Mn3PtS8 in R-3m, No. 166 was studied in r²SCAN+rVV10, where its V/N equals 18.9 Å^3/atom.

Within r²SCAN+U+rVV10, TlMgVCl6 in C2/c, No. 15 is found to have a V–Cl nearest-neighbor distance of 2.38 Å, a Mg–Cl nearest-neighbor distance of 2.48 Å and a Tl–Cl nearest-neighbor distance of 3.14 Å.